Computed values

HfZrCO (space group R3m) was studied in r2SCAN, where its mean Bader charge (Hf) equals 1.99 e, its mean Bader charge (Zr) equals 1.82 e, its mean Bader charge (C) equals -2.28 e and its mean Bader charge (O) equals -1.53 e. calcium telluride (space group P6₃/mmc) was studied in r2SCAN+rVV10, where its mean Bader charge (Ca) equals 1.47 e and its mean Bader charge (Te) equals -1.47 e. NbCuZnGa (space group Pmmm) was studied in r2SCAN, where its mean Bader charge (Nb) equals 0.89 e, its mean Bader charge (Cu) equals -0.40 e, its mean Bader charge (Zn) equals -0.16 e and its mean Bader charge (Ga) equals -0.33 e. Within r2SCAN, Na3LiP2O7 (space group C2221) is found to have a mean Bader charge (Na) of 0.89 e, a mean Bader charge (Li) of 0.90 e, a mean Bader charge (P) of 3.86 e and a mean Bader charge (O) of -1.61 e. Within r2SCAN, K₂ZrAs₂O₆ (space group P-3m1) is found to have a mean Bader charge (K) of 0.85 e, a mean Bader charge (Zr) of 2.72 e, a mean Bader charge (As) of 1.74 e and a mean Bader charge (O) of -1.31 e. Within r2SCAN, V₄CrGa (space group C2/m) is found to have a mean Bader charge (V) of 0.30 e, a mean Bader charge (Cr) of -0.31 e and a mean Bader charge (Ga) of -0.90 e. BaLa₂F₈ (space group C2/m) was studied in r2SCAN, where its mean Bader charge (Ba) equals 1.76 e, its mean Bader charge (La) equals 2.37 e and its mean Bader charge (F) equals -0.81 e. Within r2SCAN, Ta₂W (space group Cmcm) is found to have a mean Bader charge (Ta) of 0.41 e and a mean Bader charge (W) of -0.82 e. Within r2SCAN, ScPdGa (space group P6₃/mmc) is found to have a mean Bader charge (Sc) of 1.58 e, a mean Bader charge (Pd) of -1.32 e and a mean Bader charge (Ga) of -0.26 e. Mg₄Pt₂GaAl (space group P-6m2) was studied in r2SCAN, where its mean Bader charge (Mg) equals 1.54 e, its mean Bader charge (Pt) equals -3.83 e, its mean Bader charge (Ga) equals 0.00 e and its mean Bader charge (Al) equals 1.49 e. W₃O₇F (space group Cmmm) was studied in r2SCAN+U, where its mean Bader charge (W) equals 2.94 e, its mean Bader charge (O) equals -1.15 e and its mean Bader charge (F) equals -0.75 e. Sr2MgRh3Zn4 (space group P-4m2) was studied in r2SCAN, where its mean Bader charge (Sr) equals 1.36 e, its mean Bader charge (Mg) equals 1.47 e, its mean Bader charge (Rh) equals -1.15 e and its mean Bader charge (Zn) equals -0.19 e. Within r2SCAN+rVV10, RbLa₂CuSe₃S (space group Cmcm) is found to have a mean Bader charge (Rb) of 0.81 e, a mean Bader charge (La) of 1.83 e, a mean Bader charge (Cu) of 0.39 e, a mean Bader charge (Se) of -1.23 e and a mean Bader charge (S) of -1.18 e. Within r2SCAN+rVV10, AgMgTe2 (space group Amm2) is found to have a mean Bader charge (Ag) of 0.12 e, a mean Bader charge (Mg) of 1.62 e and a mean Bader charge (Te) of -0.87 e. Y4C2Sb (space group Cmcm) was studied in r2SCAN, where its mean Bader charge (Y) equals 1.65 e, its mean Bader charge (C) equals -2.30 e and its mean Bader charge (Sb) equals -1.90 e. Ca₂Ni₃IrSn₄ (space group P-4m2) was studied in r2SCAN, where its mean Bader charge (Ca) equals 1.42 e, its mean Bader charge (Ni) equals -0.56 e, its mean Bader charge (Ir) equals -1.23 e and its mean Bader charge (Sn) equals 0.02 e. Hf₂Pd₉Sn (space group P4/mmm) was studied in r2SCAN, where its mean Bader charge (Hf) equals 1.85 e, its mean Bader charge (Pd) equals -0.50 e and its mean Bader charge (Sn) equals 0.82 e. LaScZn₄ (space group P6/mmm) was studied in r2SCAN, where its mean Bader charge (La) equals 1.48 e, its mean Bader charge (Sc) equals 1.52 e and its mean Bader charge (Zn) equals -0.75 e. Within r2SCAN+U+rVV10, Rb₂VCl₄F (space group P4/mmm) is found to have a mean Bader charge (Rb) of 0.86 e, a mean Bader charge (V) of 1.91 e, a mean Bader charge (Cl) of -0.72 e and a mean Bader charge (F) of -0.76 e. Within r2SCAN, VFe4Rh (space group Cmmm) is found to have a mean Bader charge (V) of 0.92 e, a mean Bader charge (Fe) of 0.03 e and a mean Bader charge (Rh) of -1.02 e. YMg₂Ir (space group Pnma) was studied in r2SCAN, where its mean Bader charge (Y) equals 1.51 e, its mean Bader charge (Mg) equals 1.30 e and its mean Bader charge (Ir) equals -4.10 e. LaHfNbIr2 (space group I-4m2) was studied in r2SCAN, where its mean Bader charge (La) equals 1.49 e, its mean Bader charge (Hf) equals 1.49 e, its mean Bader charge (Nb) equals 1.06 e and its mean Bader charge (Ir) equals -2.02 e. Within r2SCAN+rVV10, SrZn₂Sb₂ (space group Pnma) is found to have a mean Bader charge (Sr) of 1.45 e, a mean Bader charge (Zn) of 0.26 e and a mean Bader charge (Sb) of -0.98 e. Tl₃Sn₂TaSe₆ (space group C2/m) was studied in r2SCAN+rVV10, where its mean Bader charge (Tl) equals 0.55 e, its mean Bader charge (Sn) equals 1.01 e, its mean Bader charge (Ta) equals 1.87 e and its mean Bader charge (Se) equals -0.92 e. Within r2SCAN+rVV10, La2Ag5Cl12 (space group P-1) is found to have a mean Bader charge (Ag) of 0.67 e, a mean Bader charge (La) of 2.13 e and a mean Bader charge (Cl) of -0.63 e. SrGa₂Sn₂ (space group I4/mmm) was studied in r2SCAN, where its mean Bader charge (Sr) equals 1.42 e, its mean Bader charge (Ga) equals -0.26 e and its mean Bader charge (Sn) equals -0.45 e. Within r2SCAN, Au₄InSb (space group P2/c) is found to have a mean Bader charge (Au) of -0.37 e, a mean Bader charge (In) of 0.89 e and a mean Bader charge (Sb) of 0.57 e. Within r2SCAN, zinc oxysulfate (space group P2₁/m) is found to have a mean Bader charge (Zn) of 1.44 e, a mean Bader charge (S) of 4.12 e and a mean Bader charge (O) of -1.40 e. Within r2SCAN, WMoFeB₂ (space group Imm2) is found to have a mean Bader charge (W) of 0.82 e, a mean Bader charge (Mo) of 0.79 e, a mean Bader charge (Fe) of 0.06 e and a mean Bader charge (B) of -0.83 e. Within r2SCAN, Zr3Ir2PdAl3 (space group P-62m) is found to have a mean Bader charge (Zr) of 1.66 e, a mean Bader charge (Ir) of -3.04 e, a mean Bader charge (Pd) of -3.04 e and a mean Bader charge (Al) of 1.38 e. Within r2SCAN, calcium metaborate dihydrate (space group C2/c) is found to have a mean Bader charge (Ca) of 1.67 e, a mean Bader charge (H) of 0.60 e, a mean Bader charge (B) of 2.43 e and a mean Bader charge (O) of -1.49 e. Within r2SCAN+rVV10, Sc₅Te₆ (space group C2/m) is found to have a mean Bader charge (Sc) of 1.59 e and a mean Bader charge (Te) of -1.32 e.